Q: What does SevenNet-l3i5 (machine-learned potential) give for rhombohedral ordered Zr0.8Ti0.2O2 (R-3m, #166)?
A: The lowest q = 0 optical phonon frequency ν_opt (minus sign if imaginary) is -198.9 cm^-1.

Task: estimate the rigid-ion Morse (force field) result for tetragonal ordered Mg0.5Zn0.5O (P-4m2, #115).
Answer: lowest q = 0 optical phonon frequency ν_opt (minus sign if imaginary) 198.2 cm^-1

Task: estimate the PBE+D3(BJ) result for rhombohedral BiSbSe3 (R3m, #160) (+1% biaxial strain in the (0001) plane).
Answer: lowest q = 0 optical phonon frequency ν_opt (minus sign if imaginary) 48.05 cm^-1

Task: estimate the MACE-MPA-0 (machine-learned potential) result for CoAgCu2 (C2/m).
Answer: lowest q = 0 optical phonon frequency ν_opt (minus sign if imaginary) 93.45 cm^-1

Q: What does DFT-PBE give for AlIn3As4 (P-43m)?
A: The lowest q = 0 optical phonon frequency ν_opt (minus sign if imaginary) is 49.74 cm^-1.

Q: What does PBE+D3(BJ) give for rhombohedral ordered Mo0.25W0.75S2 (R3m, #160) (-1.5% biaxial strain in the (0001) plane)?
A: The lowest q = 0 optical phonon frequency ν_opt (minus sign if imaginary) is 135.4 cm^-1, the ⟨ε∞⟩ is 11.90 and the long-wavelength refractive index n∞ averaged over polarisation directions is 3.449.

Q: What does PBE+U+D3(BJ)-ATM give for tetragonal zirconium germanate (P4/nbm, #125)?
A: The lowest q = 0 optical phonon frequency ν_opt (minus sign if imaginary) is 137.8 cm^-1.

Task: estimate the DFT-PBEsol result for Sc3GaAlN5 (I4mm).
Answer: lowest q = 0 optical phonon frequency ν_opt (minus sign if imaginary) 89.43 cm^-1

Q: What does PET-OMat-S (machine-learned potential) give for orthorhombic CoPdB (Fmmm, #69)?
A: The lowest q = 0 optical phonon frequency ν_opt (minus sign if imaginary) is -170.4 cm^-1.

Q: What does DFT-r2SCAN give for CaSi2 (P4132)?
A: The lowest q = 0 optical phonon frequency ν_opt (minus sign if imaginary) is 60.29 cm^-1.

Task: estimate the SevenNet-l3i5+D3(BJ) (machine-learned potential) result for InGaS3 (R3c) (+1.5% biaxial strain in the (0001) plane).
Answer: lowest q = 0 optical phonon frequency ν_opt (minus sign if imaginary) 48.03 cm^-1

Q: What does MACE-MPA-0 (machine-learned potential) give for TiMoN2 (R-3m)?
A: The lowest q = 0 optical phonon frequency ν_opt (minus sign if imaginary) is -118.6 cm^-1.